Simulation summary

Calculations on Ni<sub>8</sub>In<sub>3</sub>Bi (P-6m2, No. 187) (at a pressure of 1.5 GPa) with DFT-PBE yield a change in volume of -1.149 %.